First-principles data

PBEsol+DMFT run on Al₆TiSc [P4/mmm], gallium-on-aluminum substitution (next to 8 Al, 2 Sc and 2 Ti), 1 out of 24 finished: largest long-lived d-shell local moment in the paramagnetic state = 0.142 μ_B, largest equal-time local magnetic moment of any d shell = 1.655 μ_B
PBEsol+DMFT run on Ni₃Co₄ [P6₃/m] finished: largest long-lived d-shell local moment in the paramagnetic state = 0.885 μ_B, largest equal-time local magnetic moment of any d shell = 1.643 μ_B
PBEsol+DMFT run on LaCrF6 [Fm-3m] finished: largest long-lived d-shell local moment in the paramagnetic state = 2.931 μ_B, largest equal-time local magnetic moment of any d shell = 3.015 μ_B
PBEsol+DMFT run on CoIr₂Ru₃ [P3̄m1], platinum-on-iridium substitution, 25% Pt substitution finished: largest long-lived d-shell local moment in the paramagnetic state = 0.613 μ_B, largest equal-time local magnetic moment of any d shell = 1.627 μ_B
PBEsol+DMFT run on ScCo [Pm-3m], (110) surface, 13.0 Å film finished: largest long-lived d-shell local moment in the paramagnetic state = 0.803 μ_B, largest equal-time local magnetic moment of any d shell = 1.634 μ_B, quasiparticle mass renormalisation = 1.763
PBEsol+DMFT run on TiS₃ [P2₁/m] finished: largest long-lived d-shell local moment in the paramagnetic state = 0.000 μ_B, largest equal-time local magnetic moment of any d shell = 1.455 μ_B
PBEsol+DMFT run on Ni₂Cu₂AgCa [Imm2] finished: largest long-lived d-shell local moment in the paramagnetic state = 0.191 μ_B, largest equal-time local magnetic moment of any d shell = 0.950 μ_B, quasiparticle mass renormalisation = 1.614
PBEsol+DMFT run on Ir3Co [Pmmm], Ru substituting for Co, 25% Ru finished: largest long-lived d-shell local moment in the paramagnetic state = 0.492 μ_B, largest equal-time local magnetic moment of any d shell = 1.564 μ_B
PBEsol+DMFT run on Mn₃Ta₂Ge [R3̄m], neutral vacancy on the manganese sublattice, calculated in a cell of 24 atoms finished: largest long-lived d-shell local moment in the paramagnetic state = 1.274 μ_B, largest equal-time local magnetic moment of any d shell = 2.382 μ_B
PBEsol+DMFT run on FeRuMg₂O₆ [R3], neutral vacancy on the magnesium sublattice (site 1 of 2), calculated in a cell of 40 atoms finished: largest long-lived d-shell local moment in the paramagnetic state = 4.282 μ_B, largest equal-time local magnetic moment of any d shell = 4.373 μ_B
PBEsol+DMFT run on Mn₁₃Si₃ [Pm3̄m], neutral silicon-on-manganese antisite defect (site 2 of 4), calculated in a cell of 32 atoms finished: largest long-lived d-shell local moment in the paramagnetic state = 2.234 μ_B, largest equal-time local magnetic moment of any d shell = 2.701 μ_B
PBEsol+DMFT run on Heusler GaCo₂Fe, platinum-on-gallium substitution, 1 out of 8 finished: largest long-lived d-shell local moment in the paramagnetic state = 2.624 μ_B, largest equal-time local magnetic moment of any d shell = 2.822 μ_B
PBEsol+DMFT run on TiVO4 [Pmma], (001) surface, 9.4 Å film finished: largest long-lived d-shell local moment in the paramagnetic state = 0.909 μ_B, largest equal-time local magnetic moment of any d shell = 1.555 μ_B, quasiparticle mass renormalisation = 4.135
PBEsol+DMFT run on NiCo [P6̄m2] finished: largest long-lived d-shell local moment in the paramagnetic state = 0.925 μ_B, largest equal-time local magnetic moment of any d shell = 1.647 μ_B, quasiparticle mass renormalisation = 2.333
PBEsol+DMFT run on Al₃MnSc₃Si₂(101̄0) [P6̄2m], 11.4 Å slab (remark: not the ground state) finished: largest long-lived d-shell local moment in the paramagnetic state = 2.281 μ_B, largest equal-time local magnetic moment of any d shell = 2.761 μ_B
PBEsol+DMFT run on V₂CAs₂ [R3̄m], 2D form, 1 ML finished: largest long-lived d-shell local moment in the paramagnetic state = 0.153 μ_B, largest equal-time local magnetic moment of any d shell = 1.778 μ_B, quasiparticle mass renormalisation = 1.148
PBEsol+DMFT run on AlCrHfC [P6̄m2], tin-on-aluminum substitution (next to 6 Al and 6 Cr), 1 out of 8 finished: largest long-lived d-shell local moment in the paramagnetic state = 1.114 μ_B, largest equal-time local magnetic moment of any d shell = 2.225 μ_B
PBEsol+DMFT run on beta-Sr₂SiO₄, copper-on-silicon substitution, 1 out of 4 finished: largest long-lived d-shell local moment in the paramagnetic state = 0.558 μ_B, largest equal-time local magnetic moment of any d shell = 1.011 μ_B
PBEsol+DMFT run on Sn₆InNi₄ [I4̄2m] finished: largest long-lived d-shell local moment in the paramagnetic state = 0.046 μ_B, largest equal-time local magnetic moment of any d shell = 0.947 μ_B, quasiparticle mass renormalisation = 1.136
PBEsol+DMFT run on pseudobrookite Ti₂MgO₅, copper-on-titanium substitution, 25% Cu substitution finished: largest long-lived d-shell local moment in the paramagnetic state = 0.107 μ_B, largest equal-time local magnetic moment of any d shell = 0.937 μ_B
PBEsol+DMFT run on Ga₂Ti₆O(111) [Fm3̄m], 4.6 Å slab finished: largest long-lived d-shell local moment in the paramagnetic state = 0.406 μ_B, largest equal-time local magnetic moment of any d shell = 1.685 μ_B, quasiparticle mass renormalisation = 1.386
PBEsol+DMFT run on CrInS₃ [Cmc2₁], 2D form, 2 monolayers finished: largest long-lived d-shell local moment in the paramagnetic state = 3.151 μ_B, largest equal-time local magnetic moment of any d shell = 3.353 μ_B
PBEsol+DMFT run on ZrMn4In [F-43m] finished: largest long-lived d-shell local moment in the paramagnetic state = 1.054 μ_B, largest equal-time local magnetic moment of any d shell = 2.286 μ_B
PBEsol+DMFT run on Ni₉Y₂Mg [R3m] finished: largest long-lived d-shell local moment in the paramagnetic state = 0.169 μ_B, largest equal-time local magnetic moment of any d shell = 1.013 μ_B, quasiparticle mass renormalisation = 1.688